First-principles data

Within PBEsol, SrCa6Cd in P4/mmm is found to have a near-Fermi-level density of states (DOS, window half-width ≈ 0.2 eV) of 1.064 states/eV per atom.
Within LDA, tetragonal ordered GaTe0.6S0.4 in I4/mmm (pressure: 4 GPa) is found to have a near-Fermi-level density of states (DOS, window half-width ≈ 0.2 eV) of 0.335 states/eV per atom.
Within PBEsol, monoclinic Ta6CN2 in C2/m (ε_biax = +2.4% in the (001) plane) is found to have a near-Fermi-level density of states (DOS, window half-width ≈ 0.2 eV) of 0.396 states/eV per atom, an E_strained − E_unstrained of 17.29 meV atom⁻¹ and an average of the two in-plane principal stresses (tension taken as positive) of 8.831 GPa.
Within PBEsol, MoSiC2 in P63mc is found to have a near-Fermi-level density of states (DOS, window half-width ≈ 0.2 eV) of 0.443 states/eV per atom.
monoclinic Si7C in Cm was studied in GFN1-xTB (tight binding), where its near-Fermi-level density of states (DOS, window half-width ≈ 0.2 eV) equals 0.112 states/eV per atom.
CoPd3Si4 in Pm (on the lattice of CoNi3Si4) was studied in PBE, where its near-Fermi-level density of states (DOS, window half-width ≈ 0.2 eV) equals 0.234 states/eV per atom.
Within LDA, hcp Au in P63/mmc is found to have a near-Fermi-level density of states (DOS, window half-width ≈ 0.2 eV) of 0.297 states/eV per atom and a mean magnitude of the group velocity on the Fermi surface of 12.93 10⁵ m/s.
Within PBEsol, C11b Hf2Cu (under uniaxial strain of +2.4% in the [001] direction) is found to have a near-Fermi-level density of states (DOS, window half-width ≈ 0.2 eV) of 0.494 states/eV per atom, a mean magnitude of the group velocity on the Fermi surface of 4.175 10⁵ m/s, an E_strained − E_unstrained of 3.302 meV atom⁻¹ and a uniaxial stress σ (positive in tension) of 2.570 GPa.
cubic Hg2AuBi in F-43m (pressure: 6 GPa) was studied in r2SCAN+rVV10, where its near-Fermi-level density of states (DOS, window half-width ≈ 0.2 eV) equals 0.456 states/eV per atom and its mean magnitude of the group velocity on the Fermi surface equals 8.647 10⁵ m/s.
tetragonal HgMnSTe in P4/mmm (pressure: 1.5 GPa) was studied in PBE (remark: doubtful: the average over energy may be far from the value at the Fermi level itself, and can even change the other way), where its near-Fermi-level density of states (DOS, window half-width ≈ 0.2 eV) equals 0.292 states/eV per atom.
Within PBEsol, orthorhombic Ti2TaPd3Ge3 in Amm2 (+3% biaxial strain parallel to (100), zero out-of-plane strain) is found to have a near-Fermi-level density of states (DOS, window half-width ≈ 0.2 eV) of 0.569 states/eV per atom.
Be2RuPt in P4/mmm (at 4 GPa) was studied in r2SCAN+rVV10, where its near-Fermi-level density of states (DOS, window half-width ≈ 0.2 eV) equals 0.561 states/eV per atom and its mean magnitude of the group velocity on the Fermi surface equals 5.247 10⁵ m/s.